First-principles data

Formula & Symmetry & Case & Theory & Remark & Result \\
\hline
the reaction Al(acac)Cl2* → Al(acac)Cl* + Cl* on Al-terminated NiAl(100) & - & acac: acetylacetonate & optB88-vdW//rev-vdW-DF2 & the same calculation in rev-vdW-DF2 missed its lab check; an adsorbate has partly split & barrier height from the adsorbed reactant to the transition state 0.07 eV \\
ordered Hf₀.₅Zr₀.₅O₂ & Pc & hydrogen–tungsten defect pair (Hᵢ–W(Hf)), polar orthorhombic phase, Hf and Zr in alternate (001) planes, charge -2, spin 1/2, about C1 symmetry, nucleus: Zr with 7 O at 2.03 to 2.35 Å, 3.76 Å from the atom with the most spin & HSE06 hybrid DFT & - & net unpaired spin inside the atomic Voronoi polyhedron 0.005 electrons; s-orbital spin population in the atom's PAW sphere 0.001 electrons; integrated d spin density inside the atomic PAW sphere 0.004 electrons \\
an O vacancy with added H near the interface of SiO2 on the polar faces of 4H-SiC & - & 5.0 Å into the amorphous SiO2 from interface 1, the Si face, (0001), of 4H-SiC against SiO2 & HSE06 hybrid DFT & one site in one model & spin-only total magnetic moment of the supercell, charge state +1 0.00 μ_B; nearest-neighbor distance of the H atom, to Si, charge state +1 1.678 Å; Q(H) from IAO analysis, charge state +1 -0.27 e \\
rhombohedral LaAlO3 & R-3c & Cr on Al's site, net spin 2 μB at charge +1 and 3 μB at charge 0 & DD-r2SCAN & such values missed their lab check & vertical PL energy, conduction band electron captured by the defect at q = +1 3.59 eV; vertical photoionization energy for electron emission from charge state 0 5.63 eV; vertical PL energy, valence band hole captured by the defect at q = 0 0.61 eV; Franck-Condon photoionization energy for hole release from charge +1 2.65 eV \\
polar orthorhombic (Pca21) HfO₂ with N on 3.12% of the anion sites and compensating vacancies on 1.56% of the O sites & - & (001) orientation, 0% equibiaxial strain, Hf₃₂O₆₁N₂ simulation cell, homogeneous switching through the tetragonal (T) phase & r2SCAN meta-GGA & the same calculation in r2SCAN+rVV10 missed its lab check; real films switch at far lower fields & intrinsic switching field from the maximum slope of the energy path, forward 16.9 MV/cm; Ec,int from the path's maximum slope, backward direction 13.3 MV/cm \\
a-In-Ga-O (cation ratio In:Ga = 1:5) & - & Ga atom (bonded to 4 O; to 5 O without the defect; 2.16 Å from the defect) at an O vacancy (charge 0; the missing O was bonded to 3 Ga; nearest metals Ga at 1.9 Å, Ga at 2.2 Å, Ga at 2.4 Å, Ga at 2.6 Å and Ga at 3.9 Å) & r2SCAN meta-GGA & not checked against measurements; a learned potential made the glass; with the core hole its sign may differ & Ga 1s binding energy shift in the initial-state approximation, relative to the Ga mean in the pristine film -0.27 eV; Ga 1s binding energy shift without final-state effects, relative to the same atom in the absence of the defect 0.23 eV \\
gas-phase dissociative electron attachment e⁻ + Si(SiMe3)F3 → SiF3⁻ + SiMe3 & - & - & CCSD(T)//ωB97X-D3(BJ) & not checked against measurements & reaction threshold energy from thermochemistry at 0 K 1.38 eV \\
amorphous InGaZnO4 with 6.9 OH per nm² & - & band of the O-H stretch of OH bonded to two Zn (one mode per cell) at the reacting site before the step O-H* + AlMe3 → O-AlMe2* + CH4, 1.2 nm² cell & DFT (PBEsol) & one small patch, and a learned potential made the glass & avg. bond length (stretching bonds) 0.976 Å \\
bare RuAl(110) surface & - & C atom (bonded to H and 2 C, and to 2 Ru of the surface) of intact adsorbed CoCp2, surface coverage 1.00 nm⁻² & r2SCAN on r2SCAN+rVV10 geometries & partly dissociated, with a bond stretched by over 18%; may be in another magnetic state; at best metastable, as a reacted form is lower & initial-state Bader charge of C (no core hole) -0.27 e; Bader charge of C with the core hole (hole charge included) -1.11 e; extra electrons in the adsorbate's Bader volumes with the core hole relative to the ground state (overestimate of charge transfer) 0.91 \\
transition state of the gas-phase ligand exchange NbH3Cp2 + Al(CH3)3 → NbH3(CH3)Cp + Al(CH3)2Cp & - & singlet PES, step 1/2 & ωB97X-D3(BJ) & - & separation of the aluminum and carbon atoms between which the reaction forms a bond 2.35 Å; MBO(Al–C) for the bond formed during the reaction 0.43 \\
sublimation Mg2(C9H20NSi)4(s) → Mg2(C9H20NSi)4(g) (C9H20NSi has SMILES C[Si](C)(C)[N-]C1CCCCC1) & - & molecular crystal, space group P1̄, Z = 1 in the primitive cell & r2SCAN+rVV10//rev-vdW-DF2 & the same calculation in rev-vdW-DF2 missed its lab check on differences between like compounds & ΔE_sub (static, no vibrations) 211.0 kJ mol⁻¹; heat of sublimation at 298 K 210.4 kJ mol⁻¹ \\
w-aluminum nitride & - & vacancy–zinc defect pair (V(N)–Zn(Al)), total magnetic moment 0 μB for q = 0 and 1 μB for q = -1 & r2SCAN meta-GGA & this method missed its lab check & (0/-1) acceptor level above the valence band 4.23 eV; (0/-1) acceptor level below the conduction band 0.67 eV \\
InN (P63mc) with C on 1.39% of the In sites (4.5×10²⁰ cm⁻³) & - & periodic array of neutral dopants, at the undoped r2SCAN lattice, site symmetry m, no spin-orbit coupling & TASK on r2SCAN geometries & the same calculation in HSE06 missed its lab check & εF − εv 1.712 eV; doping-induced increase in optical bandgap 1.233 eV; m*e,opt 0.317 m₀; ωp (unscreened) 1.39 eV \\
Y/V co-substituted Pca2₁ ZrO₂ (Y on 3.12% of cation sites, V on 3.12% of cation sites) & - & 0 GPa, one Zr₃₀YVO₆₄ quasirandom supercell, spatially uniform +P to −P switching, tetragonal pathway & DFT (PBEsol) & the same calculation in r2SCAN+rVV10 missed its lab check; real films switch at far lower fields & intrinsic switching field from the maximum slope of the energy path, forward 8.4 MV/cm; Ec,int from the path's maximum slope, backward direction 8.2 MV/cm \\
(0001)-oriented hexagonal La₂O₃ with a hydroxylated surface (OH coverage: 10.0 nm⁻²) & - & band of the bend of OH bonded to three La (mixed with the bend of OH bonded to two La; the 2nd highest in wavenumber of 4 such; one mode per cell) at the reacting site before the step O-H* + HfCl4 → O-HfCl3* + HCl, simulation cell of 1.2 nm² & DFT (PBEsol) & not checked against measurements; one of several forms of this termination; rough, from few k-points & absolute IR intensity A per cell (E ∥ surface, both directions summed) 61 km/mol \\
ordered Mg₀.₁₂₅Zn₀.₈₇₅Se & F4̄3m & platinum substituting for zinc, ordered-alloy cell, site 4b, Se coordination number 4, mean interatomic distance to these Se atoms 2.47 Å & r2SCAN meta-GGA & the spin is unsure & unpaired electron number in the q = 0 state 2; unpaired electron number in the q = -1 state 1; unpaired electron number in the q = -2 state 0.0; local magnetic moment on the Pt atom in charge state 0, within its PAW sphere 0.95 μ_B; local magnetic moment on the Pt atom in charge state -1, within its PAW sphere 0.57 μ_B \\